SrAuP (No. 194)
functional: PET-OMat-S (machine-learned potential)
remark: without LO-TO splitting
highest zone-center phonon: 198 cm⁻¹

SiGeC3 (No. 8)
functional: vdW-DF3-opt2
remark: doubtful: it includes the strain energy of another functional's geometry
formation energy: 0.76 eV per atom

NbCo2Cu (Fm-3m), -1.5% biaxial strain in the (001) plane
functional: AM05
volume: 12.0 Å³ per atom

Ir6Zn3AlGa2 (No. 71)
functional: LDA
remark: doubtful: it includes the strain energy of another functional's geometry
energy of mixing from Ir2ZnGa and Ir2ZnAl in the Fm-3m structure: -1.539 meV/atom